DFT results

N3Nb4 [I4/mmm, No. 139], V_N–O complex, energetically most favorable N site by r²SCAN (remark: not checked against measurements; the lowest interstitial has a host atom off its site, which may take a high barrier to reach; in the undisturbed crystal it would dissolve less, bind to vacancies more strongly and perhaps move faster) => log₁₀(N_vac/N_host) for a trapped O fraction of 0.5 at T = 100 °C -15.1, log₁₀(N_vac/N_host) for a trapped O fraction of 0.5 at T = 400 °C -8.3, log₁₀(N_vac/N_host) for a trapped O fraction of 0.5 at T = 800 °C -5.2
the aqueous cleavage of the Si-H bond of Si(OSiH3)(SiH3)2-H (a cluster model of silicon's native oxide) by HF with H3O⁺, 3 further explicit waters, etchant at 1 mol/L, its parts already together, associative path by ωB97M-V/SMD//B3LYP-D4 (remark: this method missed its lab check) => product complex (PC) electronic energy relative to infinitely separated reactants -101.9 kJ mol⁻¹
rutile O2Sn [P42/mnm, No. 136], Sc_{Sn} defect, charge 0, spin 1/2, about Cs symmetry, nucleus: Sn with 6 O at 2.00 to 2.16 Å, 2.16 Å from the atom with the most spin by PBEsol on HSE06 geometries (remark: the isotropic part lacks core polarization) => isotropic component of the tin-119 hyperfine tensor 132 MHz, anisotropic ¹¹⁹Sn hyperfine coupling constant b (A∥ = a + 2b) 2.82 MHz
B(ads) on Rh(100) by RPBE//rev-vdW-DF2 (remark: the same calculation in rev-vdW-DF2 missed its lab check) => formation energy relative to BH3(g) and H2(g) -2.02 eV
Ti-doped Pbcn HfO2 (6.25 cat.% Ti), epitaxial constraint: polar phase (001), biaxial strain +2%, orientation of lowest energy for this phase, 1 SQS, Hf30Ti2O64 by r2SCAN+rVV10 => mean atomic charge of Ti from Bader analysis 2.38 e, mean atomic charge of Hf from Bader analysis 2.75 e, mean atomic charge of O from Bader analysis -1.36 e
Ge [Fd-3m, No. 227], Ti_i at the 90° Shockley partial, Burgers vector 1/6⟨112⟩, line along ⟨110⟩, glide plane (111), core structure: glide set, with the double-period reconstruction, one defect per 16.1 Å of line by r²SCAN (remark: this method missed its lab check in Si) => segregation energy from the bulk (charge state +1) to the dislocation core (charge state 0), Fermi level at mid-gap, sign chosen so that positive means attraction 0.96 eV
amorphous In-Ga mixed oxide with a molar In-to-Ga ratio of 1:2, O atom (bonded to 1 In and 2 Ga; 3.15 Å from the defect) at interstitial H (charge -1; as H on metal; nearest metals Ga at 1.6 Å, Ga at 1.8 Å, Ga at 2.9 Å, Ga at 3.1 Å and In at 3.2 Å) by r²SCAN (remark: not checked against measurements; a learned potential made the glass; usually not the lowest form at this charge; includes a lasting rearrangement of the glass; without the cell's charged background, about 0.2 eV higher per unit of positive charge; with the core hole its sign may differ) => initial-state O 1s core-level binding energy shift relative to the O average in the defect-free film -0.32 eV, initial-state O 1s core-level binding energy shift relative to the same atom in the defect-free structure -0.18 eV
AlRu [Pm-3m, No. 221], random substitution of aluminum by ruthenium, 6.1 per 100 lattice sites, i.e. 12% of the Al sublattice, ferromagnetic initialization by PBEsol => d_min(Al–Al) 2.88 Å, minimum Al–Ru nearest-neighbor distance 2.49 Å, d_min(Ru–Ru) 2.51 Å
oxidative attack of H2SO5 on the Si–Si bond of Si(SiH3)2F–SiH3 (a cluster representing silicon) in water, 3 additional explicit waters, 1 M preassociated etchant, alternative (not the lowest) path, one-step oxidation by ωB97M-V/SMD//B3LYP-D4 (remark: this method missed its lab check) => effective activation Gibbs energy at 25 °C (maximum rise above the lowest preceding minimum, reactants included) 108.7 kJ mol⁻¹
amorphous In-Ga-Zn-O (In:Ga:Zn = 3:1:1), O atom (neighbours Ga at 1.85 Å (which has 4 O), In at 2.08 Å (6 O), In at 2.14 Å (5 O), In at 2.59 Å (5 O)), defect-free, melt-quenched sample 8, broadened by 1 eV, energy scale aligned to the experimental peak of ZnO by r2SCAN with half a core hole (remark: such values missed their lab check; a learned potential made the glass) => O K-edge absorption threshold (taken at a cross-section of 0.25 Mb) 532.30 eV, centroid energy of the O K-edge absorption spectrum between 528 and 548 eV 538.65 eV, E_peak (O K-edge XAS, peak 1 of 2) 534.5 eV, O K-edge photoabsorption peak location (no. 2 of 2) 537.7 eV
interstitial Ni atom in a-SiOₓ (x = 1.75), EF at midgap by HSE06 on r2SCAN geometries (remark: not checked against measurements; the glass is a bond-switching model) => preferred charge state 0.00 e
w-Al0.75Sc0.25N with 6.25% Hf and 2.08% compensating vacancies on the cation sublattice, ε = -1% (biaxial), (0001) film, Al32Sc12Hf3N48 SQS supercell, collective wurtzite-to-wurtzite inversion via the layered-hexagonal geometry by HSE06 on r2SCAN+rVV10 geometries => theoretical band gap (at the transition state) 2.75 eV
bare Pd(111) surface, ordered monolayer of the amine C12H27N (R-NH2 → RNH2*, R = dodecyl), areal density 4.36 nm⁻², 2-molecule supercell by optB88-vdW on rev-vdW-DF2 geometries (remark: this kind of calculation missed its lab check; r2SCAN+rVV10's magnetism here may be an artefact; such changes were mostly too negative; noisy by about 0.05 eV) => work function shift ΔΦ on coating -2.99 eV
amorphous Si2N2O network, reaction Si-N + CH3OH → Si-OCH3 + H-N of one molecule with one Si-N bond, one site chosen for a low-lying product: 1.74 Å bond, attacked Si with 1 O and 3 N neighbors, leaving N with 3 Si neighbors, angles to the bond 115° and 121° by transition-state theory on r2SCAN+rVV10 (remark: not checked against measurements; a learned potential made the glass; other bonds change too; may be several orders of magnitude too high; includes the molecule's move from another atom, where it may react more easily; the attacked bond doesn't fully break; no tunnelling or back reaction) => log10(k/s⁻¹) at 25 °C, with the molecule already next to the bond -13.3
atomic Ru adsorbed on Ru/Si-terminated CsCl-type RuSi(110) precovered with 14.4 Ru per nm², simulation cell of 0.97 nm² in the surface plane by rev-vdW-DF2 (remark: this method missed its lab check on clean surfaces; the surface itself rearranges; the program warned about an electronic state) => formation energy referenced to solid Ru -0.20 eV, coverage-induced change in adsorption energy from the clean surface (positive if weaker) -2.06 eV
fluorinated m-HfO2(-111) at a coverage of 18.3 F atoms nm⁻², O atom (bonded to C) of intact adsorbed CoCp(CO)2, surface coverage 0.76 nm⁻² by PBEsol ΔSCF on r2SCAN+rVV10 geometries (remark: not checked against measurements; the surface is metastable, as it has a lower form; a bond of the surface opens) => core-level O 1s binding-energy shift (relative to O bonded to C in gaseous CoCp(CO)2) 0.32 eV
hexagonal BN, (Si_{B} + B_{N}) complex, at the measured lattice, charge 0, spin 1/2, about Cs symmetry, nucleus: N with 3 B at 1.43 to 1.46 Å, 2.73 Å from the atom with the most spin, mean of 2 alike by PBEsol on HSE06 geometries => a_iso(¹⁴N) -0.42 MHz, dipolar hyperfine coupling T of ¹⁴N (A∥ = A_iso + 2T) 0.92 MHz, ¹⁴N nuclear quadrupole coupling constant 0.46 MHz, spin density integrated over the atom's Voronoi cell 0.017 electrons
Al2 cluster adsorbed on clean TaC(100), energetically preferred flat adsorption geometry by r2SCAN+rVV10 => r_min(Al-Al) within the cluster 2.85 Å, distance to the nearest surface C atom 2.01 Å, Q_Bader of the cluster 1.15 e, net Hirshfeld spin moment of the cluster 0.0 μ_B, E_adh, frozen free-cluster reference (positive = bound) 5.63 eV
unsaturated As bond with As, Ga and In back-bonds, one each, near the interface of Al2O3 on As-terminated In0.5Ga0.5As(001), 1.4 Å into the In0.5Ga0.5As from interface 2, the lower As-terminated (001) face of In0.5Ga0.5As against Al2O3, total charge 0, reaction: As-H + H′2 → As-H′ + HH′ by r²SCAN (remark: one path at one site in one model; an end point may not be fully relaxed; the path dips below its start; not checked against measurements) => energy of the initial state with respect to a lone neutral passivated site and a free H2 molecule 0.15 eV
amorphous In-Ga-Zn-O (In:Ga:Zn = 1:2:1), Ga atom (bonded to 4 O; to 5 O without the defect; 3.20 Å from the defect) at interstitial H (charge -1; as a hydroxyl; nearest metals In at 2.6 Å, In at 2.6 Å, Ga at 2.7 Å, Ga at 2.8 Å and Ga at 3.0 Å) by HSE06 on r2SCAN geometries (remark: such values missed their lab check; a learned potential made the glass; metals trap two of the electrons, and in HSE06 such forms are almost never as stable as charge +1; includes a lasting rearrangement of the glass) => ⁷¹Ga quadrupolar coupling constant C_Q 10.2 MHz
CNb [Fm-3m, No. 225], V_C–Cl complex, Cl with 6 Nb and 12 C neighbors by RPBE on rescaled r2SCAN geometries (remark: not checked against measurements; the small cell strains the interstitial, raising its energy) => interstitial Cl–vacancy binding energy without zero-point correction (positive = attractive) 4.50 eV, vacancy trap binding energy for the chlorine interstitial (attraction positive, r2SCAN ZPVE included) 4.50 eV
WF6 adsorbed on Si-terminated tetragonal WSi2(112) precovered with 6.4 Cl per nm², 1.24 nm² cell by rev-vdW-DF2 (remark: this method missed its lab check on clean surfaces; the surface itself rearranges; the layer has a lower arrangement that the search missed; may include a further rebuilding of the surface; it binds differently on the clean surface) => coverage-induced change in adsorption energy from the clean surface (positive if weaker) 0.69 eV
tetragonal (P42/nmc) ZrO2 doped with La on 6.25% of the cation sites, with compensating vacancies on 1.56% and uncompensated vacancies on 3.12% of the O sites, zero stress, one Zr30La2O61 special quasirandom structure (SQS) by LDA (remark: the same calculation in r2SCAN+rVV10 missed its lab check) => energy difference from the polar Pca2_1 phase, E − E(Pca2_1) -28.5 meV per formula unit
B segregated at the Σ5 (210)[001] symmetric tilt grain boundary in bcc W, 1 solute atom per 0.90 nm² by RPBE (remark: only its sign in r2SCAN was checked against measurements; may depend strongly on the coverage; the fracture surfaces are metastable) => Rice-Wang embrittlement energy per solute atom, signed negative for embrittlers and positive for cohesion enhancers, solute at its lowest-energy site on either fracture surface 0.44 eV
CoSi2(001)/Pca2_1-HfO2(001)/CoSi2(001) junction in short circuit with Co termination of both electrodes, idealized single-domain stack with sharp interfaces, film of 8 cation planes, its in-plane lattice imposed on CoSi2 (CaF2 prototype), polarization taken as the change from cubic fluorite by r2SCAN+rVV10 (remark: not checked against measurements; the electrode is strained by up to 5.6%) => Ez in the film (+z along the out-of-plane polarization) 9.5 MV/cm
gas-phase dissociative electron attachment e⁻ + PtMe2(PMe3) → PtMe2⁻ + PMe3 by PBE0-D3(BJ)//ωB97X-D3(BJ) (remark: not checked against measurements) => thermochemical threshold at 0 K 0.97 eV
a single In adatom at a B step (with a triangular microfacet) of Al(111) by transition-state theory on PBEsol with r2SCAN+rVV10's prefactor (remark: the same calculation in r2SCAN+rVV10 missed its lab check on barriers; the prefactor is assumed, and may be tenfold off; only a scale, as the barrier is under 3 kT) => push-out rate per path for descending the step at 400 °C 1e+11 s⁻¹
the reaction CH3CH(CH3)OH* → CH3C(CH3)OH* + H* on Mo(110) precovered with 1.7 C6H6 per nm², 1.75 nm² cell by harmonic transition-state theory on optB88-vdW//rev-vdW-DF2 (remark: the same calculation in rev-vdW-DF2 missed its lab check on clean surfaces' barriers; any barrier to entering the layer is left out; may be too fast, as any rise to the separated fragments isn't counted) => common logarithm of the reaction probability per surface collision from the gas phase at 300 °C, layer blocking not included -3.5
C-type O3Y2, Zn_{Y} defect, at the Y site with 6 O neighbors (average distance 2.28 Å), spin moment 0 μB in the -1 charge state and 1 μB in the -2 charge state by DD-r2SCAN (remark: it has rearranged away from the named sites; one charge is never the lowest (negative U)) => configuration coordinate displacement ΔQ for the -1/-2 transition 8.11 amu^½ Å, max. atomic displacement, -1/-2 0.93 Å
hydroxylated (0001) surface of hexagonal La2O3 with 10.0 OH groups per nm², reaction O-H* + SiH3(NiPr2) → O-SiH3* + HNiPr2 (first ligand exchange), 1.20 nm² slab cell by r2SCAN+rVV10 => ZPE correction to the activation barrier, relative to the adsorbed state -0.09 eV, ZPE(TS) − ZPE(separated reactants) -0.04 eV, ΔE_ZPE of adsorption, prior to reaction 0.05 eV, zero-point correction to ΔE_rxn, from the separated reactants to the separated products 0.03 eV
4H-CSi, (Mg_{Si} + Mg_{Si}) complex, 4H polytype, charge -1, spin 3/2, on the hexagonal site of Si and the quasi-cubic site of Si, about C1 symmetry, nucleus: Mg with 4 C at 2.05 to 2.17 Å, part of the defect, 2.07 Å from the atom with the most spin by PBEsol on HSE06 geometries (remark: the sign means little, as η is near 1) => ²⁵Mg NQCC 7.68 MHz
amorphous In-Ga-Zn-O (In:Ga:Zn = 1:3:6), O atom (bonded to 2 Ga and 1 Zn; 2.88 Å from the defect) at an O vacancy holding one H (charge +1; as H on metal; the missing O was bonded to 1 Ga and 3 Zn; nearest metals Zn at 1.6 Å, Ga at 2.3 Å, Zn at 2.5 Å, Ga at 3.0 Å and Zn at 3.2 Å) by r²SCAN (remark: such values missed their lab check; a learned potential made the glass) => ¹⁷O quadrupolar coupling constant C_Q 3.32 MHz, electric field gradient asymmetry parameter 0.75